First-principles data

When a Cl atom (bonded to Ga of the surface; accepting 3 H bonds from O) of reacted SiMe3Cl (split into C3H9Si (on O) and Cl (on Ga)) on (010) β-Ga2O3 hydroxylated to 5.8 bridging and 5.8 terminal OH/nm² (surface coverage 0.73 nm⁻²) is calculated with PBEsol ΔSCF on r2SCAN+rVV10 geometries (remark: not checked against measurements; other products may be lower), the shift in chlorine 2p3/2 binding energy from that of chlorine bonded to silicon in trimethylchlorosilane (TMCS) vapor is -1.89 eV.

We ran r2SCAN+rVV10 on rev-vdW-DF2 geometries on an ordered monolayer of the amine C6H7N (R-NH2 → RNH2*, R = phenyl) on (111) face of bare iridium (surface density 3.93 molecules per nm², 2 in each cell) (remark: not checked against measurements) and found that its work function Φ of the uncoated substrate is 5.64 eV.

When interstitial Au in Al2SbAs (P-4m2) (an ordered alloy) is calculated with HSE06 (remark: a lower state may be missing; spin-orbit coupling matters here, and is left out; less sure for a partly filled d or f shell; this method missed its lab check), the (+/-) defect level above the top of the valence band is 1.09 eV and the (+/-) defect level below the bottom of the conduction band is 0.25 eV.

When the reaction Al(CH3)(Cp)* → Al(Cp)* + CH3* on Al-terminated D023-ZrAl3(110) is calculated with harmonic transition-state theory on r2SCAN+rVV10//rev-vdW-DF2 (remark: the same calculation in rev-vdW-DF2 missed its lab check on barriers), the log10 of the forward rate coefficient in s⁻¹ at 200 °C is 12.1, the log10 of the forward rate coefficient in s⁻¹ at 300 °C is 12.1, the log10 of the forward rate coefficient in s⁻¹ at 400 °C is 12.2 and the 300 °C reverse rate constant per site at unit coverages, log10(k/s⁻¹) is 10.7.

When Ni_C in cubic diamond (carbon) (charge -1, spin 3/2, about Td symmetry, nucleus: C with 4 C at 1.52 to 1.55 Å, 3.92 Å from the atom with the most spin, mean of 12 alike) is calculated with r2SCAN on HSE06 geometries (remark: in a test radical the isotropic part was over 25% off the all-electron value), the A_iso(¹³C) is 9.43 MHz and the b(¹³C) (where A∥ = a + 2b) is 1.14 MHz.

We ran HSE06-D3//r2SCAN+rVV10 on Zr(NMe2)4 adsorbed on hydroxylated bixbyite In2O3(111), with 3.4 bridging OH per nm² (undissociated, 0.56 molecules/nm²) (remark: not checked against measurements; at best metastable, as a reacted form is lower in r2SCAN+rVV10; a bond of the surface opens) and found that its energy of adsorption, negative when adsorption is favorable is -2.27 eV.

When an O atom (bonded to 2 In and 2 Zn; 3.24 Å from the defect) at interstitial H (charge -1; as H on metal; nearest metals Zn at 1.7 Å, In at 1.9 Å, Zn at 2.5 Å, Ga at 2.9 Å and In at 3.2 Å) in amorphous mixed oxide of indium, gallium and zinc in the atomic proportions 5:1:3 is calculated with HSE06 on r2SCAN geometries (remark: such values missed their lab check; a learned potential made the glass; usually not the lowest form at this charge), the ¹⁷O quadrupolar coupling constant C_Q is 2.97 MHz.

When an O atom (bonded to 2 In, 1 Ga and 1 Zn; 3.36 Å from the defect) at interstitial H (charge -1; as a hydroxyl; nearest metals In at 2.6 Å, Ga at 2.6 Å, In at 2.7 Å, Ga at 2.8 Å and In at 2.8 Å) in amorphous mixed oxide of indium, gallium and zinc in the atomic proportions 2:3:1 is calculated with r²SCAN (remark: such values missed their lab check; a learned potential made the glass; metals trap two of the electrons, and in HSE06 such forms are almost never as stable as charge +1; includes a lasting rearrangement of the glass), the ¹⁷O quadrupolar coupling constant C_Q is -4.84 MHz and the η_Q is 0.56.

We ran LAK ΔSCF on r2SCAN geometries on an O atom (neighbours Ga at 1.83 Å (which has 4 O), Zn at 1.93 Å (4 O), Zn at 2.03 Å (4 O), Zn at 2.06 Å (3 O); 2.45 Å from the defect) at an O vacancy holding one H (charge +1; as H on metal; the missing O was bonded to 1 Ga and 2 Zn; nearest metals Zn at 1.7 Å, Zn at 1.9 Å, Ga at 2.4 Å, Zn at 2.8 Å and Zn at 2.8 Å) in amorphous Ga-Zn oxide (Ga:Zn = 1:5) (remark: not checked against measurements; a learned potential made the glass; without the cell's charged background, about 0.2 eV higher per unit of positive charge) and found that its O 1s binding energy relative to the average for oxygen in the defect-free film is 0.94 eV.

When the reaction Ga(CH3)3(g) + NH2* → NH(Ga(CH3)2)* + CH4(g) (exchange with a surface group; the two bonds swap partners) at a surface Ga atom on otherwise unpassivated GaN(10-10) surface (N-H at a neighbouring site, 1.32 nm² periodic surface cell) is calculated with rev-vdW-DF2//r2SCAN+rVV10 (remark: not checked against measurements; a higher saddle may lie on the way; the saddle covers only a later part of the step), the activation energy from the start of the reaction path is 1.46 eV and the transition state energy with respect to the isolated reactants is -1.20 eV.

We ran HSE06 on the carbon interstitial (C_i) in the vicinity of the SiO2–4H-SiC(1-100) interface (located 1.1 Å inside the amorphous SiO2 layer from interface 1, coordinated by 1 C + 1 O at charge +2 and by 1 O at charge -2) (remark: one site in one model; one charge is only metastable; includes a wider rearrangement of the stack; its rebonding leaves an atom further out short of a bond; this method missed its lab check) and found that its position of the +2/+1 charge transition level relative to the valence-band maximum of 4H-SiC is -0.19 eV, its ε(+2/+1) relative to the conduction band minimum of 4H-SiC, measured downward is 3.32 eV, its (+2/+1) charge transition level above the a-SiO2 VBM is 1.99 eV, its conduction band minimum of amorphous SiO2 minus the (+2/+1) charge transition level is 5.48 eV, its position of the -1/-2 charge transition level relative to the valence-band maximum of 4H-SiC is 3.47 eV and its ε(-1/-2) relative to the conduction band minimum of 4H-SiC, measured downward is -0.34 eV.

When substitutional Cl on the O site in amorphous In-Zn-O (In:Zn = 2:1) (charge +1, as a chloride ion, with Cl bonded to In at 2.53 Å, Zn at 2.58 Å, In at 2.76 Å, In at 2.80 Å) is calculated with r²SCAN (remark: a learned potential made the glass), the highest harmonic frequency from a partial Hessian of the defect atoms only is 240 1/cm and the Bader partial charge on that chlorine is -0.66 e.

When a vacuum-separated ZrO2 (100) slab containing 3 cation planes and constructed from the non-centrosymmetric orthorhombic structure (space group Pca2_1) (polar along c, both faces bare) is calculated with r2SCAN+rVV10 (remark: not checked against measurements; it may have no barrier to the lower form; only metastable), the average bond length in cation layer 1 from the surface with the higher vacuum level is 2.053 Å, the average bond length in cation layer 2 from the surface with the higher vacuum level is 2.124 Å and the average bond length in cation layer 3 from the surface with the higher vacuum level is 2.060 Å.

We ran B3LYP-D4/C-PCM on the third transition state in the aqueous cleavage of the Si-N bond of Si(OH)2F-NHSiH3 (a cluster model of silicon nitride) by F⁻ with NH4⁺ (3 further explicit waters, etchant at 1 mol/L, its parts already together, associative path; at this point: Si-N breaks and H transfer) and found that its Si–N(leaving group) distance is 2.663 Å and its unsigned wavenumber of the imaginary mode is 69 1/cm.

When an In atom (bonded to 6 O at 2.08 to 2.35 Å) in amorphous mixed oxide of indium, gallium and zinc in the atomic proportions 2:1:3 (sample 4, generated by quenching, no defect introduced) is calculated with LAK on r2SCAN geometries (remark: such values missed their lab check, which had only other elements; a learned potential made the glass), the ¹¹⁵In nuclear quadrupole coupling constant (C_Q) is 277 MHz.

We ran LAK on r2SCAN geometries on an O atom (bonded to 1 Ga and 2 Zn; 3.93 Å from the defect) at interstitial H (charge +1; as a hydroxyl; nearest metals Ga at 2.4 Å, Zn at 2.5 Å, Ga at 2.7 Å, Zn at 2.8 Å and In at 2.9 Å) in amorphous mixed oxide of indium, gallium and zinc in the atomic proportions 1:1:2 (remark: such values missed their lab check; a learned potential made the glass) and found that its ¹⁷O quadrupolar coupling constant C_Q is 4.97 MHz.